Computed values

We ran RPBE on rescaled r²SCAN geometries on the substitutional W-S pair (both on Cu sites) in Cu (#225) (108-site supercell, pair separation 4.55 Å, lattice-site separation 4.37 Å, 2 common host neighbors) (remark: the same calculation in r2SCAN missed its lab check on indium's pairs in Cu and Ag; the interaction reaches far, so further shells and periodic images may matter) and found that its binding energy (positive if they attract) is 0.101 eV.
We ran transition-state theory on HSE06-D3(BJ)//r²SCAN+rVV10 on the reaction Si-H* + PCl3 → Si-PCl2* + HCl on H-passivated Si(110) with a single H bonded to every outermost Si atom (1.25 nm² periodic slab, gas held at 10 Pa) (remark: r2SCAN+rVV10 missed its lab check on sticking probabilities; with estimated vibrations) and found that its log10 of the net rate per site in s⁻¹, ignoring competing reactions (150 °C) is -20.1, its log10 of the net rate per site in s⁻¹, ignoring competing reactions (250 °C) is -16.1, its log10 of the net rate per site in s⁻¹, ignoring competing reactions (350 °C) is -13.4 and its log10 of the net rate per site in s⁻¹, ignoring competing reactions (450 °C) is -11.4.
We ran r²SCAN on an In atom (bonded to 5 O; 3.70 Å from the defect) at interstitial H (charge -1; as a hydroxyl; nearest metals Ga at 2.4 Å, In at 2.5 Å, Zn at 2.6 Å, In at 2.6 Å and Ga at 3.5 Å) in amorphous InGaZnO4 (cooled at 3 K/ps) (remark: not checked against measurements; a learned potential made the glass; metals trap two of the electrons, and in HSE06 such forms are almost never as stable as charge +1; includes a lasting rearrangement of the glass; without the cell's charged background, about 0.2 eV higher per unit of positive charge; with the core hole its sign may differ) and found that its initial-state In 1s binding-energy shift (relative to its element's mean in the defect-free film) is 0.52 eV and its initial-state In 1s binding-energy shift (relative to the same atom without the defect) is 0.59 eV.
When gaseous BH(CO)⁻ (doublet, anion of: carbonylhydridoboron) is calculated with ωB97X-D3(BJ), the zero-point energy is 0.446 eV, the lowest harmonic wavenumber is 32 cm-1 and the highest harmonic wavenumber is 2784 cm-1.
We ran RPBE//rev-vdW-DF2 on the reaction Al(N(CH3)2)2(Cp)* → Al(N(CH3)2)(Cp)* + N(CH3)2* on Al/Co-terminated CoAl(110) and found that its energy of the transition state relative to the gas-phase reactant is -0.34 eV.
We ran r²SCAN on SiO₂ (#152) (α-quartz structure, uniaxial tension along [10-11], all other stress components relaxed) (remark: the indices depend on the axes' setting, which may be turned 180° about c from the usual one) and found that its distance between the Si-O neighbours that the load stretches most (at 0% tensile strain) is 1.613 Å, its distance between the Si-O neighbours that the load stretches most (at 1% tensile strain) is 1.614 Å, its distance between the Si-O neighbours that the load stretches most (at 2.5% tensile strain) is 1.615 Å, its distance between the Si-O neighbours that the load stretches most (at 5% tensile strain) is 1.619 Å, its distance between the Si-O neighbours that the load stretches most (at 7.5% tensile strain) is 1.624 Å and its distance between the Si-O neighbours that the load stretches most (at 8.8% tensile strain) is 1.629 Å.
We ran HSE on Mn incorporated on the Sn sublattice (Mn_Sn) in cassiterite (SnO₂) (ground-state structure at each charge state q) (remark: the supercell may bias an open shell's anisotropy; not checked against measurements) and found that its change in formation energy at a hydrostatic volume change of -1.5% (charge +1, Fermi level at the valence band top) is -147 meV, its change in formation energy at a hydrostatic volume change of +1.5% (charge +1, Fermi level at the valence band top) is 136 meV, its change in formation energy at -2% biaxial strain in the (001) plane (charge +1, Fermi level at the valence band top) is -237 meV, its change in formation energy at +2% biaxial strain in the (001) plane (charge +1, Fermi level at the valence band top) is 176 meV, its change in formation energy at -1% strain under uniaxial stress along [100] (charge +1, Fermi level at the valence band top) is -25 meV and its change in formation energy at +1% strain under uniaxial stress along [100] (charge +1, Fermi level at the valence band top) is 19 meV.
We ran optB88-vdW//rev-vdW-DF2 on CH2N adsorbed on Co(0001) (remark: the same calculation in rev-vdW-DF2 missed its lab check) and found that its formation energy (against CH4(g), NH3(g) and H2(g)) is 0.95 eV.
We ran r²SCAN on an extra Mg atom in ordinary-density amorphous SiO₂ built by bond switching (Fermi energy at midgap) (remark: not checked against measurements; the glass is a bond-switching model) and found that its most stable charge state is 2 e.
We ran RPBE//rev-vdW-DF2 on Rh(CO)₄* → Rh(CO)₃* + CO* on Rh(111) with 4.0 CO/nm² preadsorbed (cell cross-section 1.01 nm^2) (remark: this method puts whole depositions too far uphill; a ligand is bound by another atom than usual) and found that its reaction energy (each species adsorbed separately) is -0.25 eV.
We ran binary-encounter-Bethe (BEB) theory on Hartree-Fock orbitals with an ωB97M-V threshold on gaseous TeMe(SiH3) (name: methyl(silyl)tellurium) (remark: not checked against measurements) and found that its electron-impact ionization rate coefficient (Maxwellian electrons, kT = 2 eV) is 8.6e-16 m³/s, its electron-impact ionization rate coefficient (Maxwellian electrons, kT = 3 eV) is 5.2e-15 m³/s, its electron-impact ionization rate coefficient (Maxwellian electrons, kT = 5 eV) is 2.6e-14 m³/s and its electron-impact ionization rate coefficient (Maxwellian electrons, kT = 10 eV) is 1.1e-13 m³/s.
We ran DLPNO-CCSD(T)/CBS//B3LYP-D4 plus ωB97M-V/SMD solvation with no outer waters on the reaction [WO₂(OH)₂(H₂O)₂] + C₂H₄O₃ ⇌ [WO(C₂H₂O₃)(OH)₂(H₂O)] + 2 H₂O in aqueous solution (ligand, in any protonation state: glycolate) (remark: not checked against measurements, and ωB97M-V/SMD's mean absolute error on binding constants is 8.1 log units) and found that its log10 of the equilibrium constant at 25 °C is 2.5.
We ran a collision-limit estimate on ωB97M(2)//PBE0-D3(BJ) on the gas-phase reaction Mn(nacnac)2 → Mn(nacnac) + nacnac (nacnac: N,N'-dimethyl-2,4-pentanediiminato) (remark: not checked against measurements) and found that its log10 of an upper bound on the high-pressure rate constant in s⁻¹ (200 °C) is -24.1, its log10 of an upper bound on the high-pressure rate constant in s⁻¹ (300 °C) is -16.3 and its log10 of an upper bound on the high-pressure rate constant in s⁻¹ (400 °C) is -10.8.
We ran r²SCAN on HSE06 geometries on N on O's site next to a vacancy of O in HfO2 (Pca21) (charge 0, spin 1/2, on the O site with 3 Hf at a mean 2.10 Å and the O site with 4 Hf at a mean 2.18 Å, about C1 symmetry, nucleus: Hf with 6 O at 2.10 to 2.21 Å, with the most spin) (remark: the electron may be partly the host's own) and found that its net spin on the atom (in its Voronoi cell) is 0.286 electrons.
We ran r²SCAN on off-center F_Nb in Al₃Nb intermetallic (#139) (Al3Ti-type structure) (remark: not checked against measurements) and found that its formation energy relative to that of F's most stable site (extreme Al-rich limit, where a native defect costs no energy) is 0.00 eV, its formation energy relative to that of F's most stable site (extreme Nb-rich limit, where a native defect costs no energy) is 0.81 eV and its formation energy relative to that of F's most stable site (chemical potentials midway between their two extremes) is 0.00 eV.
We ran HSE on an O vacancy near the SiO₂/Si₀.₇₅Ge₀.₂₅(001) interface, with Si₀.₇₅Ge₀.₂₅ strained to Si (interface 2, 0.2 Å into Si₀.₇₅Ge₀.₂₅, 2×Si coordination) (remark: one site in one model; a charge may be bound only by the small cell; this method missed its lab check) and found that its isotropic Si-29 hyperfine coupling of the atom with the most spin (charge state +1) is -47.5 MHz.
When gaseous SnF4(py) (name: tetrafluoro(pyridine)tin) is calculated with r²SCAN-D4//ωB97X-D3(BJ) (remark: not checked against measurements), the vertical ionization energy is 10.70 eV, the adiabatic ionization energy (the cation is in loosely held pieces) is 9.93 eV, the vertical electron affinity is 0.88 eV, the adiabatic electron affinity is 1.47 eV and the anion vertical detachment energy is 2.83 eV.
When gaseous TiCl3(OEt) (name: trichloro(ethoxo)titanium) is calculated with ωB97X-D3(BJ), the Ti-Cl distance (center to ligand) is 2.187 Å, the Ti-O distance is 1.713 Å, the smallest Cl-Ti-Cl angle is 110 degrees, the largest Cl-Ti-Cl angle is 111 degrees, the smallest Cl-Ti-O angle is 108 degrees and the largest Cl-Ti-O angle is 109 degrees.
We ran r²SCAN-D4//ωB97X-D3(BJ) on gaseous RhMe⁺ (doublet, cation of: methylrhodium) and found that its electronic energy of the quartet relative to the doublet is 0.07 eV.
We ran transition-state theory on ωB97M(2)//PBE0-D3(BJ) on the gas-phase reaction MoEt4 → MoHEt3 + C2H4 (remark: not checked against measurements; the saddle lies below the separated products) and found that its log10 of the high-pressure rate constant in s⁻¹ (200 °C) is -2.5, its log10 of the high-pressure rate constant in s⁻¹ (300 °C) is 0.1 and its log10 of the high-pressure rate constant in s⁻¹ (400 °C) is 1.9.
When antipolar orthorhombic (Pbca) Hf0.5Zr0.5O2 with Ti on 3.12% of the cation sites (stress-free, one quasi-random Zr16Hf15TiO64 cell) is calculated with HSE06 on r²SCAN+rVV10 geometries (remark: not checked against measurements), the energy relative to the polar Pca21 phase is -8.6 meV per formula unit.
When an ordered monolayer of the carboxylic acid C13H26O2 (R-COOH → RCOO* + ½ H2, R = dodecyl) on bare W(110) substrate (surface density 4.04 molecules per nm², 2 in each cell) is calculated with rev-vdW-DF2 (remark: not checked against measurements), the reaction energy per molecule (from the uncoated surface and the gas, negative if favourable) is -3.07 eV, the reaction energy per area (from the uncoated surface and the gas, negative if favourable) is -12.4 eV/nm² and the work function of the uncoated surface is 5.12 eV.
When an isolated Ir adatom at an Al-alloyed B-type step edge on Ir(111) (Al in alternate edge sites) is calculated with transition-state theory on RPBE with r²SCAN+rVV10's prefactor (remark: the same calculation in r2SCAN+rVV10 missed its lab check on barriers; the adatom is metastable, as it's lower once it enters or rearranges the surface; the added element's arrangement is assumed), the rate per path of descending the step by a hop (25 °C) is 2.4 s⁻¹, the rate per path of descending the step by a hop (100 °C) is 610 s⁻¹, the rate per path of descending the step by a hop (250 °C) is 330000 s⁻¹ and the rate per path of descending the step by a hop (400 °C) is 1.1e+07 s⁻¹.
We ran LAK on r²SCAN geometries on P-doped Si₃Ge (P-4m2, 0.694% of Si sites substituted, 2.5×10²⁰ cm⁻³) (ordered alloy, periodic array of neutral dopants, site beside 4 Si, at the undoped r2SCAN lattice, site symmetry -42m, no spin-orbit coupling) (remark: the same calculation in HSE06 missed its lab check; another form is close in energy, and other methods may prefer it; the sampled k-points may miss some valleys) and found that its optical effective mass (undoped host with as many electrons in jellium) is 0.450 m_e and its unscreened plasma energy (undoped host with as many electrons in jellium) is 0.877 eV.